- SrAs₂O₆ [#193], valence-band holes: HSE06+SOC highest power factor over relaxation time (300 K) 23 ×10¹⁰ W/(m K² s), highest power factor over relaxation time (600 K) 32 ×10¹⁰ W/(m K² s), highest power factor over relaxation time (900 K) 32 ×10¹⁰ W/(m K² s)
- TiMnO₃ [#63], temperature: 300 K: r2SCAN+U frequency below which heat is carried (50%) 56 cm-1, frequency below which heat is carried (90%) 430 cm-1